DFT results

r2SCAN+rVV10 with HSE06 band edges run on rhombohedral Al2O3(0001)/orthorhombic Sb2Se3(100) stack finished: barrier height for holes going from Al2O3 to Sb2Se3 = -0.90 eV, barrier height for electrons going from Sb2Se3 to Al2O3 = 5.95 eV
r2SCAN+rVV10 with HSE06 band edges run on I4/m Ga2Te5(101) on I-42d MgGeAs2(110) finished: barrier height for holes going from Ga2Te5 to MgGeAs2 = -0.32 eV, barrier height for electrons going from MgGeAs2 to Ga2Te5 = -0.34 eV
r2SCAN+rVV10 with HSE06 band edges run on cubic InSb(110)/cubic ZnAl2O4(110) stack finished: barrier height for holes going from InSb to ZnAl2O4 = 3.65 eV, barrier height for electrons going from ZnAl2O4 to InSb = -2.30 eV
r2SCAN+rVV10 with HSE06 band edges run on I-42d MgGeAs2(100) on P63/mmc MoTe2(0001) finished: barrier height for holes going from MgGeAs2 to MoTe2 = 0.56 eV, barrier height for electrons going from MoTe2 to MgGeAs2 = 0.87 eV
r2SCAN+rVV10 with HSE06 band edges run on wurtz-stannite AgCd2GaS4(100)/cubic SiC2N4(100) stack finished: barrier height for holes going from AgCd2GaS4 to SiC2N4 = 0.73 eV, barrier height for electrons going from SiC2N4 to AgCd2GaS4 = -2.61 eV
r2SCAN+rVV10 with dielectric-dependent hybrid r2SCAN band edges run on tetragonal CdSiAs2(110)/zinc-blende BeTe(110) stack (remark: not checked against measurements) finished: barrier height for holes going from CdSiAs2 to BeTe = 0.20 eV, barrier height for electrons going from BeTe to CdSiAs2 = -0.99 eV
HSE06 hybrid DFT run on tetragonal InGaP2(112) [zincblende (110)]/tetragonal CuInSe2(110) stack, coincidence cell 2 (remark: not checked against measurements) finished: barrier height for holes going from InGaP2 to CuInSe2 = -0.23 eV, barrier height for electrons going from CuInSe2 to InGaP2 = 0.83 eV
r2SCAN+rVV10 with HSE06 band edges run on I4/mmm Bi2O2Te(101) on I41/amd ZrSiO4(100) finished: barrier height for holes going from Bi2O2Te to ZrSiO4 = 3.47 eV
r2SCAN+rVV10 with HSE06 band edges run on Pnma LaScO3(100) on Fd-3m Si(110) finished: barrier height for holes going from LaScO3 to Si = -3.38 eV, barrier height for electrons going from Si to LaScO3 = 1.35 eV [measured: the interface of Si with LaScO3: valence band offset = 2.5 eV (Si's edge is the higher, film, internal photoemission); the interface of Si with LaScO3 (amorphous): conduction band offset = 2 eV (LaScO3's edge is the higher, film, internal photoemission and photoconductivity)]
r2SCAN+rVV10 with HSE06 band edges run on orthorhombic Si2N2O(010)/orthorhombic CaBr2(110) stack finished: barrier height for holes going from Si2N2O to CaBr2 = -0.68 eV, barrier height for electrons going from CaBr2 to Si2N2O = 0.08 eV
HSE06 hybrid DFT run on tetragonal AlInAs2(112) [zincblende (110)]/cubic CdSe(110) stack, coincidence cell 2 (remark: not checked against measurements) finished: barrier height for holes going from AlInAs2 to CdSe = 0.66 eV, barrier height for electrons going from CdSe to AlInAs2 = 0.69 eV
r2SCAN+rVV10 with HSE06 band edges run on tetragonal LuVO4(100)/cubic GeTe(111) stack finished: barrier height for holes going from LuVO4 to GeTe = -4.27 eV, barrier height for electrons going from GeTe to LuVO4 = -0.13 eV
r2SCAN+rVV10 run on P-4m2 InGaAs2(112) [zincblende (110)] on P-4m2 InGaP2(112) [zincblende (110)], fit 2 (remark: not checked against measurements) finished: barrier height for holes going from InGaAs2 to InGaP2 = 0.42 eV, barrier height for electrons going from InGaP2 to InGaAs2 = -0.73 eV
r2SCAN+rVV10 run on cubic InSb(110)/tetragonal HgCdTe2(100) [zincblende (110)] stack, coincidence cell 4 (remark: this method missed its lab check) finished: barrier height for holes going from InSb to HgCdTe2 = 0.40 eV, barrier height for electrons going from HgCdTe2 to InSb = 0.23 eV
r2SCAN+rVV10 with HSE06 band edges run on monoclinic ZrS3(001)/rhombohedral AlF3(01-12) stack finished: barrier height for holes going from ZrS3 to AlF3 = 7.06 eV, barrier height for electrons going from AlF3 to ZrS3 = -1.72 eV
r2SCAN+rVV10 with HSE06 band edges run on tetragonal AgInS2(110)/tetragonal CdGeAs2(110) stack (remark: not checked against measurements) finished: barrier height for holes going from AgInS2 to CdGeAs2 = -0.91 eV, barrier height for electrons going from CdGeAs2 to AgInS2 = 0.09 eV
r2SCAN+rVV10 with HSE06 band edges run on monoclinic AlGa3N4(010) [wurtzite (11-20)]/cubic Xe(111) stack finished: barrier height for holes going from AlGa3N4 to Xe = 1.84 eV, barrier height for electrons going from Xe to AlGa3N4 = -1.39 eV
r2SCAN+rVV10 with HSE06 band edges run on cubic Si(100)/tetragonal WO3(001) stack finished: barrier height for holes going from Si to WO3 = 2.28 eV, barrier height for electrons going from WO3 to Si = 1.73 eV
r2SCAN+rVV10 with HSE06 band edges run on monoclinic HfS3(001)/ferroelectric orthorhombic ZrO2(110) stack finished: barrier height for holes going from HfS3 to ZrO2 = -0.14 eV, barrier height for electrons going from ZrO2 to HfS3 = -3.70 eV
r2SCAN+rVV10 with HSE06 band edges run on rhombohedral BiFeO3(11-20)/cubic GaP(110) stack finished: barrier height for holes going from BiFeO3 to GaP = -1.78 eV, barrier height for electrons going from GaP to BiFeO3 = -0.61 eV
r2SCAN+rVV10 with HSE06 band edges run on Fm-3m MgSe(100) on P42/mbc PdSe(001) finished: barrier height for holes going from MgSe to PdSe = -0.52 eV, barrier height for electrons going from PdSe to MgSe = 1.11 eV
r2SCAN+rVV10 with HSE06 band edges run on tetragonal AgInSe2(110)/PuBr3-type DyCl3(010) stack (remark: 4f levels left out) finished: barrier height for holes going from AgInSe2 to DyCl3 = 2.59 eV, barrier height for electrons going from DyCl3 to AgInSe2 = -1.31 eV
r2SCAN+rVV10 with HSE06 band edges run on defect chalcopyrite ZnAl2Se4(100)/cubic Ge(100) stack finished: barrier height for holes going from ZnAl2Se4 to Ge = -1.66 eV, barrier height for electrons going from Ge to ZnAl2Se4 = 0.90 eV
r2SCAN+rVV10 with HSE06 band edges run on wurtz-stannite Cu2ZnSiS4(110)/cubic SnF3(100) stack finished: barrier height for holes going from Cu2ZnSiS4 to SnF3 = 2.45 eV, barrier height for electrons going from SnF3 to Cu2ZnSiS4 = 1.18 eV